First-principles data

KPH [P1]; AM05; computed VBM–CBM gap: 2.0 eV
MnAs2F12 [P-1]; r2SCAN meta-GGA; computed VBM–CBM gap: 3.2 eV
Ba5Se4Te [Immm]; HSE06 hybrid DFT; computed VBM–CBM gap: 2.6 eV
Tl2ZnSnS4 [C2]; HSE06 hybrid DFT; computed VBM–CBM gap: 2.8 eV
FeCoNi2 [P-3m1, trigonal], (11-20) slab, 6.2 Å thick film; HSE06 hybrid DFT; computed VBM–CBM gap: 0.0 eV
VPd3 [Pm-3m], (111) surface, 11.1 Å film; HSE06 hybrid DFT; computed VBM–CBM gap: 0.0 eV
Ca2Pd2Ga [C2/c, monoclinic], (010) slab, 5.6 Å thick film; r2SCAN meta-GGA; computed VBM–CBM gap: 0.0 eV
La3ZnIn2 [P-3m1, trigonal]; r2SCAN meta-GGA; computed VBM–CBM gap: 0.0 eV